Computed values

Within PW91, a (110) film of RhAl (about 8 Å thick) is found to have a density of states within about 0.2 eV of the Fermi energy of 0.424 states/eV per atom. A (111)-oriented film of Sc₃In intermetallic (thickness ≈ 8 Å) was studied in PBEsol, where its density of states within about 0.2 eV of the Fermi energy equals 1.644 states/eV per atom. HFeSe2 (Pnnm) was studied in LDA (remark: doubtful), where its density of states within about 0.2 eV of the Fermi energy equals 0.583 states/eV per atom and its spin polarization near the Fermi level equals 1.08 %. The (101̄0) face of trigonal W₂Ta intermetallic (P3̄m1, No. 164) (slab thickness = 15.8 Å) was studied in PBEsol, where its density of states within about 0.2 eV of the Fermi energy equals 0.703 states/eV per atom. Within r2SCAN, the (010) face of orthorhombic PtCu₅ intermetallic (Cmmm, No. 65) (slab thickness = 5.4 Å) (remark: doubtful: the k-mesh, or the interpolation on it, may be too coarse) is found to have a density of states within about 0.2 eV of the Fermi energy of 0.247 states/eV per atom. Within PBEsol, a (112̄0)-oriented film of barium disilicide (thickness ≈ 10 Å) is found to have a density of states within about 0.2 eV of the Fermi energy of 0.323 states/eV per atom. Within PBEsol, the (100) surface of VNbSe4 (Cmmm) (17.3 Å film) is found to have a density of states within about 0.2 eV of the Fermi energy of 0.727 states/eV per atom, a spin polarization near the Fermi level of 3.20 % and a maximum local spin moment of 0.760 Bohr magnetons. The (0001) face of hexagonal CrSn₂ intermetallic (P6₂22, No. 180) (slab thickness = 7.4 Å) was studied in PBEsol, where its density of states within about 0.2 eV of the Fermi energy equals 0.742 states/eV per atom, its spin polarization near the Fermi level equals 0.62 % and its maximum local spin moment equals 3.077 Bohr magnetons. Within PBEsol, trigonal IPdPtSb (112̄0) (P3m1, No. 156) (slab thickness = 6.3 Å) (remark: doubtful) is found to have a density of states within about 0.2 eV of the Fermi energy of 0.216 states/eV per atom. Within LDA, trigonal vanadium diselenide (P3̄m1, No. 164) is found to have a density of states within about 0.2 eV of the Fermi energy of 0.798 states/eV per atom, a ⟨v_F⟩ of 3.065 10⁵ m/s and a maximum local spin moment of 0.002 Bohr magnetons. The (100) surface of TaNi3 (Pmmn) (8.5 Å film) was studied in LDA, where its density of states within about 0.2 eV of the Fermi energy equals 0.708 states/eV per atom. The (010) face of orthorhombic CoNiCu intermetallic (Imm2, No. 44) (slab thickness = 9.0 Å) was studied in r2SCAN, where its density of states within about 0.2 eV of the Fermi energy equals 0.823 states/eV per atom, its spin polarization near the Fermi level equals -65.30 % and its maximum local spin moment equals 2.064 Bohr magnetons.